With PBEsol, we obtain for the (11-20) surface of Ga4AlN2As3 (R3m) (3.7 Å film) an ionization potential (IP) of 5.53 eV.
Calculations on Co4Pt5Ni4 (I4/m) with PBEsol yield an elastic tensor component C13 of 202.8 GPa, an elastic tensor component C33 of 326.3 GPa, an elastic tensor component C44 of 143.1 GPa, a highest spin magnetic moment among all atomic sites of 1.867 Bohr magnetons, a VRH Poisson's ratio of 0.316 and an aggregate compressional wave velocity V_P of 5.077 km s⁻¹.
With r2SCAN, we obtain for neutral Au_Al in AlAuNiZr (P-6m2) (supercell size: 32 atoms, reference: pure elements) an energy of formation of 1.16 eV.
With rev-vdW-DF2, we obtain for NbWMoS6 (P3m1) a density of states N(E) averaged over approximately E_F ± 0.4 eV of 0.258 states/eV per atom.
With HSE06, we obtain for a (110)-oriented AuRu4Sc5 surface (P4/mmm) (thickness t = 4.5 Å) a theoretical VBM–CBM gap of 0.00 eV.
Calculations on a (100)-oriented Mn2HfP2 surface (I4/mmm) (thickness t = 5.7 Å) with r2SCAN yield a surface energy of 1.93 J m⁻².
Calculations on neutral Cd_Hg in HgCd2SeTe2 (Cm) (36-atom simulation cell) with HSE06 yield a theoretical largest spacing between adjacent energy levels near the Fermi level of 0.917 eV and a theoretical HOMO-LUMO gap of 0.917 eV.
Calculations on Zn2Hg2MgTe5 (I-4m2) with PBEsol+D3 yield a hole eff. mass (directional harmonic avg.) of 0.134 m_e.